First-principles data

[r²SCAN+rVV10 on rescaled r²SCAN geometries] AlMo3 in Pm-3n, hydrogen in an interstitial position (H_i), additional low-energy H_i geometry, neighbours Mo ×3 and Al ×1, nearest pristine-lattice Mo site at 1.70 Å (remark: not checked against measurements): relative energy (above r2SCAN's most stable site, which has H next to 3 Mo and 1 Al; without zero-point energy) = 0.17 eV
[optB88-vdW//rev-vdW-DF2] CH3CN adsorbed on N/Ti-terminated TiN(100) (remark: the same calculation in rev-vdW-DF2 missed its lab check on binding energies): harmonic free energy of adsorption at 10 Pa (200 °C) = 0.38 eV, harmonic free energy of adsorption at 10 Pa (300 °C) = 0.59 eV, harmonic free energy of adsorption at 10 Pa (400 °C) = 0.81 eV
[rev-vdW-DF2] N atom at an interstitial site inside a suspended 2H-MoS2 monolayer (remark: the same atoms are lower as another defect; not checked against measurements): formation energy when neutral (from N2 gas) = 3.70 eV
[r2SCAN] ordered Ge0.25Si0.75 in P-4m2, substitutional gold on the germanium site (Au_Ge), atomically ordered alloy (remark: this charge state isn't settled; may be far off, from a poor partition): Bader charge of the Au atom (defect charge +1) = -1.13 e
[LAK on r²SCAN geometries] InGaZnO4 in the amorphous phase, Zn atom (bonded to 5 O; 2.72 Å from the defect) at interstitial H (charge -1; as H on metal; nearest metals Zn at 1.6 Å, Zn at 1.8 Å, Ga at 2.6 Å, Zn at 2.7 Å and In at 3.2 Å) (remark: such values missed their lab check; a learned potential made the glass; usually not the lowest form at this charge; the sign means little, as η is near 1): quadrupole coupling C_Q of ⁶⁷Zn = 18.7 MHz
[DD-PBE0 on HSE06 geometries] alpha-quartz silica in P3_221, substitutional osmium on the silicon site (Os_Si), charge +1, spin 1/2, about C2 symmetry, nucleus: Si with 4 O at 1.60 to 1.62 Å, 5.56 Å from the atom with the most spin, mean of 2 alike (remark: the isotropic part lacks core polarization): isotropic ²⁹Si hyperfine coupling a = -0.24 MHz, axial ²⁹Si hyperfine coupling b (A∥ = a + 2b) = -0.11 MHz
[HSE06] amorphous InGaZnO_x (In/Ga/Zn molar ratio 2/3/1), O vacancy holding one H (charge 0; as H on metal; the missing O was bonded to 2 In and 2 Ga; nearest metals In at 1.7 Å, Zn at 1.8 Å, Ga at 2.2 Å, Ga at 3.2 Å and Ga at 3.6 Å) (remark: not checked against measurements; a learned potential made the glass; it may ionize in a larger cell): energy relative to the mean of the two neighbouring charge states (positive if this form is never stable) = 1.11 eV
[r2SCAN] the Σ29 (423)[11-2] symmetric tilt grain boundary in fluorite CoSi2 (remark: not checked against measurements; may include another fault beside the boundary; a lower structure may exist): grain boundary energy = 1.324 J/m², excess volume per area = 0.24 Å
[PBEsol] Σ19 (331)[1-10] symmetric tilt grain boundary in rock-salt HfN (remark: not checked against measurements): grain boundary energy = 2.214 J/m²
[r²SCAN+rVV10] hydrogenated amorphous silicon carbonitride (a-SiCN:H, 39 at.% H, Si36N22C28H54 cell), reaction Si-N + NH3 → Si-NH2 + H-N of one molecule with one Si-N bond, at one 1.72 Å bond taken as typical, where the attacked silicon bonds to 3 N and 1 C and the departing nitrogen to 1 H and 2 Si, making angles of 118° and 128° with the bond (remark: barely checked against measurements; the glass is a bond-switching model; other bonds change too; probably about 0.2 eV too low, to judge by coupled cluster on molecules; the highest of 2 saddles): transition-state energy (relative to the free gas and the empty glass) = 2.94 eV, activation barrier (from the molecule's lowest state beside the bond) = 2.65 eV
[ωB97M-V//PBE0-D3(BJ)] gas-phase reaction Zn(acac)2(NHMe2) → Zn(acac)2 + HNMe2, acac: acetylacetonato (remark: not checked against measurements): bond dissociation enthalpy at 298 K = 53.8 kJ/mol, Gibbs energy of reaction at 298 K and 1 bar = 10 kJ/mol, Gibbs energy of reaction at 500 K and 1 bar = -22 kJ/mol, Gibbs energy of reaction at 700 K and 1 bar = -54 kJ/mol
[PBE0-D3(BJ)//ωB97X-D3(BJ)] gas-phase dissociative electron attachment e⁻ + Sc(SiMe3)Cl2 → ScCl2⁻ + SiMe3 (remark: not checked against measurements): thermochemical threshold energy at 0 K = 0.81 eV
[r2SCAN] P segregant at the O-terminated Cu(111)/SiO2(0001) coincidence interface (SiO2 as α-quartz), substituting at the most open Cu lattice site, areal density one solute per 0.66 nm², 4:1 cell matching, rotation angle 0°, SiO2 in-plane strains of 2.8% and 2.8% (remark: not checked against measurements; an idealized interface, with no sites tried inside the SiO2): segregation energy from a substitutional site in bulk Cu (negative if bound) = -0.99 eV
[ωB97X-D3(BJ)] gaseous LaCl2I⁺, doublet, cation of: dichloroiodolanthanum: shortest La-Cl distance (center to ligand) = 2.500 Å, longest La-Cl distance (center to ligand) = 2.590 Å, La-I distance = 3.019 Å, Cl-La-Cl angle = 111 degrees, smallest Cl-La-I angle = 64 degrees, largest Cl-La-I angle = 107 degrees
[HSE06 ΔSCF] SiO2 film on (11-20)-oriented 4H-SiC, O atom (bonded to 2 Si at 1.61 Å with an angle of 144°; 4.6 Å from the defect's centre; 4.7 Å into the amorphous SiO2 from the interface) at an O vacancy (charge 0; 4.0 Å into the amorphous SiO2 from the interface) in a stack (remark: atoms' shifts narrowly missed their lab check; one small model of the interface): core-level O 1s binding-energy shift (relative to the mean line inside the amorphous SiO2 without the defect) = -0.12 eV
[r2SCAN] bixbyite indium oxide in Ia-3, aluminum–carbon defect pair (Al_In–C_O), charge +4, C1 symmetry, atom: the defect's C, with 2 O and 1 Al as neighbours (remark: further local modes may be missing): single-atom (Einstein) wavenumber (stiffest axis, with all other atoms held) = 1162 cm-1, single-atom (Einstein) wavenumber (middle axis, with all other atoms held) = 1151 cm-1, single-atom (Einstein) wavenumber (softest axis, with all other atoms held) = 428 cm-1
[harmonic transition-state theory on optB88-vdW//rev-vdW-DF2] decomposition of chemisorbed or physisorbed SiF2N(CH3)2 to surface-bound SiFN(CH3)2 and F on Ni/Si-terminated NiSi(111) (remark: the same calculation in rev-vdW-DF2 missed its lab check on barriers; no saddle, as the path falls straight to the products): log10 of the forward rate constant in s⁻¹ (200 °C) = 5.5, log10 of the forward rate constant in s⁻¹ (300 °C) = 7.0, log10 of the forward rate constant in s⁻¹ (400 °C) = 8.0
[HISS] V_O defect in the interface region of HfO2 on Si(001), 0.3 Å into the amorphous HfO2 from interface 1, the upper (001) face of Si against HfO2, total charge 0, reaction: among the atoms of the O vacancy + H2, a step that breaks Si-H, Si-H and O-Hf and forms Si-H and Si-H (remark: one path at one site in one model; not checked against measurements): energy of the initial state relative to the neutral site alone and H2 in the gas = 0.15 eV, energy of the final state relative to the neutral site alone and H2 in the gas = 0.44 eV
[HSE06 (relaxed in HSE06) + transition-state theory with r²SCAN prefactors] oxygen vacancy in amorphous Ga–Zn–O (Ga:Zn = 5:1) (remark: a learned potential made the glass; not checked against measurements): standard deviation over samples of the activation energy of the defect's diffusivity (charge +2, 100 to 400 °C) = 0.26 eV
[ωB97M-V/C-PCM//B3LYP-D4] the aqueous reaction H2O + H16GeSi9 (SMILES [SiH2]1[SiH]2[SiH2][SiH]3[SiH2][SiH]1[SiH2][SiH]([SiH2]2)[GeH2]3) → H18GeOSi9 (SMILES O[SiH]1[SiH2][SiH]2[SiH2][SiH]([GeH3])[SiH2][SiH]([SiH2]1)[SiH2]2), undissociated molecules at 1 mol/L in pure water, no explicit solvent (remark: checked against only a few measurements): Gibbs energy of reaction at 25 °C = -13.1 kJ/mol
[r2SCAN] diamond cubic silicon in Fd-3m, tin–silicon defect pair (Sn_Si–Si_i), N↑ − N↓ equivalent to 0 μB at q = +2 and 1 μB at q = +1 (remark: one charge is never the lowest (negative U); such values missed their lab check): relaxation energy (charge +2, from the geometry of charge +1) = 0.28 eV, Huang Rhys factor (charge +2, from the geometry of charge +1) = 14, effective phonon energy (charge +2, along the +2/+1 configuration coordinate) = 20 meV, effective phonon energy (charge +1, along the +2/+1 configuration coordinate) = 17 meV
[PBEsol] layered hexagonal (held flat) GaN with Sr on 8.33% of the cation sites and Zr on 8.33% of the cation sites, stress-free, one quasi-random Ga40Sr4Zr4N48 cell (remark: the same calculation in HSE06 missed its lab check): computed band gap (counting any defect levels) = 1.08 eV
[r2SCAN] complex of an O vacancy with extra H and F near the SiO2/InGaZnO4 interface (both amorphous, model 2), 2.3 angstroms inside the InGaZnO4 (amorphous) from interface 1 (remark: one site in one model; the defect moves or rebonds away from this site; an unsure charge correction; a lower structure may be missing; not checked against measurements): binding energy (positive if bound) relative to a free H atom and a free F atom (charge +2 before and after) = 6.77 eV, binding energy (positive if bound) relative to a free H atom and a free F atom (Fermi level at the VBM of amorphous InGaZnO4) = 6.77 eV, binding energy (positive if bound) relative to a free H atom and a free F atom (Fermi level at mid-gap of amorphous InGaZnO4) = 6.77 eV, binding energy (positive if bound) relative to a free H atom and a free F atom (Fermi level at the CBM of amorphous InGaZnO4) = 6.77 eV
[RPBE//rev-vdW-DF2] the reaction HiPr-amd* → iPr-amd* + H* on Al/Co-terminated CoAl(110), HiPr-amd: N,N'-diisopropylacetamidine, iPr-amd: N,N'-diisopropylacetamidinate: energy of the transition state relative to the gas-phase reactant = 1.28 eV